Simulation summary

CdNaSbS<sub>3</sub> (C2/c) by LAK (remark: doubtful: it includes the strain energy of another functional's geometry) => E<sub>f</sub> -0.9 eV atom⁻¹
Sn<sub>2</sub>W<sub>2</sub>Te<sub>3</sub>S<sub>5</sub> (P1) by rVV10 => E<sub>f</sub> -0.2 eV atom⁻¹
In<sub>3</sub>CuPt<sub>2</sub>La<sub>3</sub> (P-62m) by hybrid DFT (HSE06) (remark: doubtful: it includes the strain energy of another functional's geometry) => E<sub>f</sub> -0.9 eV atom⁻¹
TiHf<sub>2</sub>Mg<sub>2</sub> (I4/mmm) by DFT (PBEsol) => E<sub>f</sub> 0.0 eV atom⁻¹
Nb<sub>2</sub>FeBa<sub>3</sub>O<sub>9</sub> (P-3m1) by hybrid DFT (HSE06) => E<sub>f</sub> -2.9 eV atom⁻¹
AgK<sub>2</sub>Sb (Cmcm) by hybrid DFT (HSE06) => E<sub>f</sub> -0.5 eV atom⁻¹
GaCoZr<sub>2</sub> (P2<sub>1</sub>/m) by r2SCAN+rVV10 => E<sub>f</sub> -0.4 eV atom⁻¹
YScN2 (I41/amd) by DFT (LDA) (remark: doubtful: it includes the strain energy of another functional's geometry) => E<sub>f</sub> -2.1 eV atom⁻¹